Calculated properties

r2SCAN predicts that TiNb(PO4)3 in R3c has a main Raman peak position of 991 cm⁻¹, an area percentage of the strongest Raman peak of 15, a scattering efficiency per unit path length and solid angle of the strongest Raman peak of 160 ×10⁻⁹ per cm per sr, a total Raman scattering efficiency S of 1100 ×10⁻⁹ per cm per sr and an average electronic dielectric constant of 3.51.

r2SCAN+rVV10 and r2SCAN predicts that Cd2ZnTe2Se in Cmc2_1 has a main Raman peak position of 123 cm⁻¹, an area percentage of the strongest Raman peak of 42, a scattering efficiency per unit path length and solid angle of the strongest Raman peak of 450 ×10⁻⁹ per cm per sr, a total Raman scattering efficiency S of 1100 ×10⁻⁹ per cm per sr and an average electronic dielectric constant of 7.15.

r2SCAN gives CdSiAsP in Cc a main Raman peak position of 269 cm⁻¹, an area percentage of the strongest Raman peak of 15, a scattering efficiency per unit path length and solid angle of the strongest Raman peak of 420 ×10⁻⁹ per cm per sr, a total Raman scattering efficiency S of 2800 ×10⁻⁹ per cm per sr and an average electronic dielectric constant of 10.45.

r2SCAN predicts that ZnAlON in Pca21 has a main Raman peak position of 667 cm⁻¹, an area percentage of the strongest Raman peak of 11, a scattering efficiency per unit path length and solid angle of the strongest Raman peak of 12 ×10⁻⁹ per cm per sr, a total Raman scattering efficiency S of 110 ×10⁻⁹ per cm per sr and an average electronic dielectric constant of 4.11.